We ran LDA on Ta3Cr2Mn (Cmmm, No. 65) and found that its density of states within about 0.4 eV of the Fermi level is 0.812 states/eV per atom. We ran MS-B86bl on CrPt2Al4 (C2/m, No. 12) and found that its density of states within about 0.4 eV of the Fermi level is 0.192 states/eV per atom and its largest spin moment on one atom is 3.082 μB. When the (010) surface of Ba2Cu2BiS5 (C2/m) (4.0 Å film) is calculated with HSE06, the calculated band gap is 0.0 eV. We ran HSE06 on a neutral boron interstitial (B_i) in Sc6ZnIn (P4/mmm, No. 123) (pure-element reservoirs, 32-atom supercell) (remark: doubtful: it includes the strain energy of another functional's geometry) and found that its formation energy is -0.6 eV.